Calculated properties

At the B2GP-PLYP-D3(BJ)//ωB97X-D3(BJ) level, the gas-phase ion-pair formation e⁻ + IrCp(CO) → Ir(CO)⁺ + Cp⁻ + e⁻ (remark: not checked against measurements; a ground state's spin is unsure) shows a thermodynamic threshold energy at 0 K of 10.17 eV.
At the LAK level, a vacancy on an O site in an W(110)/a-Al2O3/W(110) stack enriched by 6.2 O atoms per square nanometre (9.5 angstrom from the electrode's outer atomic plane at interface no. 2, inside non-crystalline Al2O3, bonding partners 3 Al, 8.8×10¹³ per square centimetre) (remark: one site in one model; not checked against measurements) shows a formation energy with EF at the electrode Fermi level, relative to O2 molecules of 5.99 eV, a gettering energy of this site's O into interior interstitial sites of the electrode (negative = favorable) of 6.77 eV and an energy to move O from this site to the nearer interface (negative if favorable) of 2.01 eV.
At the r2SCAN + transition-state theory with r2SCAN vibrations level, orthorhombic titanium monosilicide (TiSi) (Pnma, orthorhombic) (0.2 at.% Si-rich) (remark: this method missed its lab check on diffusion in compounds; leaves out a mechanism that could be faster; a lower path may exist) shows a local Arrhenius slope −kB ∂ln D/∂(1/T) at 300 °C for net-transport, non-tracer D of Ti along c of 2.93 eV, a base-10 logarithm of the net-transport diffusion coefficient of titanium along [001], as distinct from its tracer value, in cm²/s at 100 °C of -44.3, a base-10 logarithm of the net-transport diffusion coefficient of titanium along [001], as distinct from its tracer value, in cm²/s at 300 °C of -30.5, a base-10 logarithm of the net-transport diffusion coefficient of titanium along [001], as distinct from its tracer value, in cm²/s at 400 °C of -26.7, a frequency factor D0 for net transport of titanium along c, as distinct from tracer diffusion of 2e-05 cm²/s and a ΔV* for Ti diffusion ∥ c (net transport, not tracer) of 1.46 atomic volumes.
At the r2SCAN+rVV10 level, a shorted capacitor of tetragonal (P42/nmc) ZrO2 (100) between W(110) electrodes (8 cation planes thick, clamped to the polar phase's lattice, pseudocubic indices, fourfold axis in the plane along the polar phase's long axis, bcc W strained to fit the film, abrupt single-domain model, at the wider of its two interfaces) (remark: not checked against measurements) shows an interfacial O–W contact density (O in the film, W in the electrode) of 16.3 per nm², a d_min(O_film–W_electrode) of 2.07 Å, an average O(film)–W(electrode) contact distance of 2.16 Å, an interfacial Zr–W contact density (Zr in the film, W in the electrode) of 30.0 per nm², a d_min(Zr_film–W_electrode) of 2.89 Å and an average Zr(film)–W(electrode) contact distance of 3.37 Å.
According to HSE06, Si dangling bond back-bonded to two Si and one O near the Al2O3/Si(001) interface (0.6 Å into the Si from interface 1, the upper (001) face of Si against Al2O3, total charge 0, reaction: Si• + HF → Si-F + H) (remark: one path at one site in one model; the released atom ends up bonded, not free; not checked against measurements) has a reaction energy, ΔE of -0.19 eV.
According to RPBE//r2SCAN+rVV10, the reaction Hf* + 4 F* + 3 SiI4(g) → Hf vacancy + HfFI3(g) + 3 SiFI3(g) at a top Hf atom (originally bonded to 6 F) on amorphous form of HfF4 (periodic surface cell, 1.39 nm² in area) (remark: r2SCAN+rVV10 missed its lab check on which materials etch; one site of one small amorphous model) has an overall energy of reaction per atom etched of 0.36 eV.
According to r²SCAN, the 48 Zn atoms in amorphous In-Zn oxide (In:Zn = 1:2) (defect-free, quenched sample 2) (remark: not checked against measurements; a learned potential made the glass) has an rms deviation of per-atom initial-state Zn 1s shifts from their mean of 0.33 eV, a most negative Zn 1s core-level binding-energy shift from the average (initial-state approximation) of -0.74 eV and a highest initial-state Zn 1s binding energy minus the mean for the same atoms of 0.77 eV.
At the ωB97M-V/SMD//B3LYP-D4 with no outer waters and a literature proton hydration energy level, the aqueous equilibrium [TiF3(OH)(H2O)2] ⇌ [TiF3(OH)2]⁻ + H2O + H⁺ (remark: this method missed its lab check; the method's mean absolute error on like measurements is 4.1 log units) shows a dissociation constant (pKa, 25 °C) of 2.9 and a ΔrG° at 25 °C of 16.8 kJ/mol.
According to rev-vdW-DF2 on r2SCAN+rVV10 geometries, the reaction Si-N + HF → Si-F + H-N of one molecule with one Si-N bond in amorphous Si52N56H16 (a model of Si-rich SiN:H at 13 at.% H concentration) (one representative 1.75 Å bond, attacked Si coordinated by 1 H and 3 N, leaving N by 3 Si at 108° and 125° to that bond) (remark: not checked against measurements; the glass is a bond-switching model) has an insertion energy of the intact molecule from the gas phase to a site beside the bond in the empty glass of -0.49 eV.
At the ωB97M-V//ωB97X-D3(BJ) level, the gas-phase dissociative electron attachment e⁻ + SeH(NHMe) → SeH + NHMe⁻ (remark: not checked against measurements) shows a thermodynamic threshold energy at 0 K of 1.77 eV.
According to transition-state theory on rev-vdW-DF2//r2SCAN+rVV10, the reaction Mo(NtBu)2(NMe2)2 → Mo(NtBu)2(NMe2)* + NMe2* (Mo(NtBu)2(NMe2)2 = bis(tert-butylimido)bis(dimethylamido)molybdenum) on bare Cu(111) (1.48 nm² cell, gas at 10 Pa) (remark: this method missed its lab check on sticking probabilities; the product can fall back, so it assumes a further step that takes 1 s) has a log10 of the net rate per site in s⁻¹ at 150 °C, for this reaction in the absence of competing ones of 0.2, a log10 of the net rate per site in s⁻¹ at 250 °C, for this reaction in the absence of competing ones of -2.0, a log10 of the net rate per site in s⁻¹ at 350 °C, for this reaction in the absence of competing ones of -4.3 and a log10 of the net rate per site in s⁻¹ at 450 °C, for this reaction in the absence of competing ones of -6.0.
According to PBEsol, AlN (wurtzite), In content 16.7% of all cation sites, In in alternate (0001) layers only (Al40In8N48 supercell, cell shape and volume relaxed to zero stress) has a low-frequency dielectric constant for E ⊥ c, clamped cell of 8.99 and a clamped static relative permittivity along the c axis of 10.28.
According to B3LYP-D4/C-PCM, the second transition state in the aqueous cleavage of the Si-O bond of Si(OH)3-OSiH3 (a cluster model of SiO2) by two HF (3 further explicit waters, etchant at 1 mol/L, its parts already together, associative path; at this point: 3 H transfers) has a d(Si–O) for the bond to the leaving group of 1.857 Å and a magnitude of the imaginary vibrational frequency of 521 cm^-1.
According to ωB97M-V/SMD//B3LYP-D4, the first intermediate in the aqueous cleavage of the Si-N bond of Si(NH2)2(OH)-NHSiH3 (a cluster model of silicon nitride) by HF2⁻ with NH4⁺ (3 further explicit waters, etchant at 1 mol/L, its parts already together, associative path; at this point: adduct) has a bond order (Wiberg) of the Si–N linkage to the departing fragment of 0.76, an IAO charge on the central Si atom of 1.80 e, an IAO-derived partial atomic charge on the N being displaced of -1.18 e and a Wiberg bond index (WBI) for the new Si-F bond of 0.47.
According to r2SCAN+rVV10//rev-vdW-DF2, H2 adsorbed on Rh(111) precovered with 7.0 Cl per nm² (1.01 nm² cell) (remark: the same calculation in rev-vdW-DF2 missed its lab check on clean surfaces; it may split as it lands; the slab's lower magnetic state isn't used; it binds differently on the clean surface) has a change in E_ads with respect to the pristine surface (positive = less strongly bound) of 0.65 eV.
At the transition-state theory on optB88-vdW//r2SCAN+rVV10 level, the reaction Ru(C6H6)(chd) → C12H13Ru* + H* (by C-H scission; Ru(C6H6)(chd) = (benzene)(1,3-cyclohexadiene)ruthenium) on bare Mo(110) (1.12 nm² cell, gas at 10 Pa) (remark: r2SCAN+rVV10 missed its lab check on sticking probabilities; assumes that the H is carried off; crowded by its periodic images; the adsorbed molecule has a nearly broken bond) shows a log10 of the net rate per site in s⁻¹ at 150 °C, for this reaction in the absence of competing ones of -4.6, a log10 of the net rate per site in s⁻¹ at 250 °C, for this reaction in the absence of competing ones of -1.3, a log10 of the net rate per site in s⁻¹ at 350 °C, for this reaction in the absence of competing ones of 1.0 and a log10 of the net rate per site in s⁻¹ at 450 °C, for this reaction in the absence of competing ones of 2.7.